Calculated properties

We ran PBEsol+DMFT on the point defect H$_\text{i}^{0}$ in TaMn$_2$S$_6$ in C2/m (supercell of 27 atoms) and found that its long-time d-shell moment in the paramagnet (maximum over sites) is 2.774 μ_B and its instantaneous d-shell moment (maximum over sites) is 3.080 μ_B. When the point defect V$_\text{Au}^{0}$ in BaPd$_2$Au$_4$ in I4/mmm (supercell of 28 atoms) is calculated with PBEsol+DMFT, the long-time d-shell moment in the paramagnet (maximum over sites) is 0.017 μ_B and the instantaneous d-shell moment (maximum over sites) is 0.605 μ_B. When Mo substituting for Pt in Pt2Al3 in P-3m1 (1 in 18) is calculated with PBEsol+DMFT, the long-time d-shell moment in the paramagnet (maximum over sites) is 0.271 μ_B and the instantaneous d-shell moment (maximum over sites) is 1.729 μ_B. When Co$_2$AgCu$_2$ in P3m1 is calculated with PBEsol+DMFT, the long-time d-shell moment in the paramagnet (maximum over sites) is 1.189 μ_B and the instantaneous d-shell moment (maximum over sites) is 1.740 μ_B. We ran PBEsol+DMFT on FePd$_3$ in R-3m and found that its long-time d-shell moment in the paramagnet (maximum over sites) is 2.949 μ_B and its instantaneous d-shell moment (maximum over sites) is 3.076 μ_B. We ran PBEsol+DMFT on the (110) surface of CoPtNi3 in I4mm (3.6 Å film) and found that its long-time d-shell moment in the paramagnet (maximum over sites) is 1.678 μ_B and its instantaneous d-shell moment (maximum over sites) is 1.890 μ_B. We ran PBEsol+DMFT on Ni$_8$Cu in I4/mmm and found that its long-time d-shell moment in the paramagnet (maximum over sites) is 0.325 μ_B, its instantaneous d-shell moment (maximum over sites) is 1.035 μ_B and its quasiparticle mass enhancement 1/Z is 2.268. When RhSe$_2$O$_8$ in C2/m is calculated with PBEsol+DMFT, the long-time d-shell moment in the paramagnet (maximum over sites) is 0.846 μ_B and the instantaneous d-shell moment (maximum over sites) is 1.436 μ_B. We ran PBEsol+DMFT on ordered Zr$_{0.75}$Ti$_{0.25}$Te$_2$ in C2/m and found that its long-time d-shell moment in the paramagnet (maximum over sites) is 0.130 μ_B and its instantaneous d-shell moment (maximum over sites) is 1.529 μ_B. We ran PBEsol+DMFT on a (0001) slab of IrCo in R-3m (thickness t = 8.3 Å) and found that its long-time d-shell moment in the paramagnet (maximum over sites) is 0.893 μ_B, its instantaneous d-shell moment (maximum over sites) is 1.683 μ_B and its quasiparticle mass enhancement 1/Z is 1.982. When the point defect O$_\text{B}$ in LuFe$_4$B in P6/mmm (1 out of 6) is calculated with PBEsol+DMFT, the long-time d-shell moment in the paramagnet (maximum over sites) is 1.702 μ_B and the instantaneous d-shell moment (maximum over sites) is 2.300 μ_B. We ran PBEsol+DMFT on Co$_2$Pd in P-62m and found that its long-time d-shell moment in the paramagnet (maximum over sites) is 1.346 μ_B and its instantaneous d-shell moment (maximum over sites) is 1.808 μ_B.